Formula	Case	Functional	ΔE_pot at 8.37 fs [eV]	ΔE_pot at 17.2 fs [eV]	ΔE_pot at 25.15 fs [eV]	ΔE_pot at 35.73 fs [eV]	ΔE_pot at 47.66 fs [eV]	ΔE_pot at 58.66 fs [eV]
reconstructed bare monoclinic HfO2(001) with O then replaced by 2 Cl at 2.8 per nm²	recoil ejection of Cl from the surface, Cl atom 2.26 Å below the topmost atom, with 3 Cl-Hf bonds to the surface, 7.568 eV recoil along the outward surface normal, 1.06 nm² cell, 0 K, single trajectory	r²SCAN molecular dynamics	0.35	1.23	2.15	3.09	3.72	4.15